Computed values

According to r2SCAN+U+rVV10, CsNaFe2I8 [P-3] has an average spin moment ms per Fe site including the moments it induces of 5 Bohr magnetons. According to r2SCAN+rVV10, ZrSeSBr2 [P-1, No. 2] has a me* of 4.10 mₑ. According to r2SCAN, NiAl2Si2 [Immm, No. 71] has an average Bader charge of Ni of -1.86 e, an average Bader charge of Al of 1.83 e and an average Bader charge of Si of -0.90 e. At the r2SCAN+rVV10 level, TiGeSe4 [Cmc21] shows an elastic tensor component C44 of 17.6 GPa, an elastic tensor component C55 of 29.1 GPa and an elastic tensor component C66 of 15.6 GPa. At the r2SCAN level, MnFe5Al6 [Cmmm, No. 65] shows an unscreened plasma frequency of 2.83 eV, a root-mean-square Fermi velocity of 3.40 ×10⁵ m/s, a figure of merit ρ0λ of 21.8 ×10⁻¹⁶ Ω m², a minimum unscreened plasma frequency of 2.64 eV, a maximum Drude plasma frequency of 3.01 eV and a ρ × λ (best axis) of 19.4 ×10⁻¹⁶ Ω m². At the r2SCAN level, Ti9Zn2Al [P4/mmm, No. 123] shows an unscreened plasma energy of the conduction electrons of 2.63 eV, a lowest plasmon energy of 15.84 eV, a −Re(ε)/Im(ε) at a wavelength of 633 nm of 0.18, an αs (opaque sample) of 39 %, a luminous transmittance of a 10 nm thick film of 24 % and a width of the hyperbolic frequency range of 0.00 eV. At the r2SCAN level, BaMg5 [F-43m] shows a Ba 5d PDOS at EF (states/eV/Ba atom) of 1.26. According to r2SCAN, uranium oxytelluride (UOTe) [P4/nmm, No. 129] has an Im ε_inter at ħω = 3 eV of 9.5 and an Im ε_inter at ħω = 5 eV of 6.7. According to r2SCAN, Sr4Mg6F19 [I23, No. 197] has a ΔHf of -3.84 eV per atom. At the r2SCAN+rVV10 level, LuICl2 [C2/m] shows a centroid of the occupied Cl 3p PDOS (E_VBM = 0) of -2.49 eV. At the r2SCAN+rVV10 level, C10H12N4O4 [P2_1, No. 4] shows a nitrogen 2p occupation number per atom of 3.6 and a centroid of the occupied N 2p PDOS (E_VBM = 0) of -4.92 eV. According to r2SCAN, LiAg2AlF6 [Fm-3m, No. 225] has a theoretical band gap of 2.81 eV. According to r2SCAN, Hf6Co2Pt [Immm, No. 71] has an average atomic basin volume of hafnium from Bader analysis of 16.7 Å³, an average atomic basin volume of cobalt from Bader analysis of 19.0 Å³ and an average atomic basin volume of platinum from Bader analysis of 29.2 Å³. At the r2SCAN level, Mg3In4Sn [C2/m, No. 12] shows a (ρλ)_max (worst transport axis) of 13.1 ×10⁻¹⁶ Ω m². According to r2SCAN+U+rVV10, Rb2TlTiI6 [P-1] has a conduction-band density-of-states effective mass of 6.9 mₑ, an effective density of states in the conduction band at room temperature of 4.6e+20 cm⁻³, a separation between the lowest conduction band and the next one of the same spin of 0.02 eV, a hole effective mass of 3.5 mₑ, a m*_DOS,h of 7.0 mₑ and an effective DOS Nv (T = 300 K) of 4.6e+20 cm⁻³. At the r2SCAN level, SrPt5Ge2 [Immm, No. 71] shows a 450 nm reflectance of 56 %, a 550 nm reflectance of 55 %, a 633 nm reflectance of 56 % and a 650 nm reflectance of 56 %. At the r2SCAN level, Ni2RuRh2 [P-3m1, No. 164] shows an average atomic basin volume of nickel from Bader analysis of 11.4 Å³, an average atomic basin volume of ruthenium from Bader analysis of 13.0 Å³ and an average atomic basin volume of rhodium from Bader analysis of 13.7 Å³. At the r2SCAN+rVV10 level, CsCd4P3 [P4/mmm, No. 123] shows a theoretical smallest direct gap of 0.79 eV. According to r2SCAN, ordered Hf0.5Zr0.5NiCuIn [P-4m2, No. 115] has a (ρλ)_max (worst transport axis) of 18.0 ×10⁻¹⁶ Ω m². At the r2SCAN level, CaMgAu5 [I-4m2, No. 119] shows a density of states at the Fermi level with spin-orbit coupling of 0.32 per eV per atom. According to r2SCAN, HfFe4Ag [F-43m, No. 216] has a real permittivity ε′ at 633 nm of -6.0 and an imaginary part of the dielectric function at 633 nm of 21. At the r2SCAN level, monoclinic Ni4B3 shows a bulk elastic modulus of 234 GPa. According to r2SCAN+U, K2LiCeCl6 [P2_1/c, No. 14] has a volume of 27.8 Å3/atom. According to r2SCAN+rVV10, SrMnC [P4/nmm, No. 129] has a volume of 18.2 Å3/atom. According to r2SCAN, CaCrFeC2 [I-4m2, No. 119] has a volume of 12.5 Å3/atom. According to r2SCAN, La2Pt4Ga3Al [P-4m2] has a theoretical E_gap with SO coupling of 0.00 eV. According to HSE06, Ba2Cu2AlF11 [P3_2, No. 145] has a theoretical smallest direct gap of 5.19 eV. At the r2SCAN level, SrAu2Zn [Pnma] shows a volume of 21.8 Å3/atom. According to r2SCAN, CaLaPdZn [F-43m, No. 216] has a zinc 3d occupation number per atom of 10 and an EF-referenced center of mass of the occupied Zn 3d partial DOS of -7.40 eV. According to r2SCAN, Ti5Nb2Pd [I4/mmm, No. 139] has a Ti 3d PDOS at EF (states/eV/Ti atom) of 1.23, a Nb 4d PDOS at EF (states/eV/Nb atom) of 1.19 and a Pd 4d PDOS at EF (states/eV/Pd atom) of 0.17. At the r2SCAN level, Fe13Co2 [C2/m, No. 12] shows a (ρλ)_max (worst transport axis) of 10.8 ×10⁻¹⁶ Ω m² and a degree of spin polarization of the current of 64 %. At the r2SCAN level, AgGa3Al4 [Imm2] shows a L* value of 95, a CIELAB a* of 0.00, a b* coordinate in CIELAB colour space of 0.00 and a metric chroma C*ab of 0.00.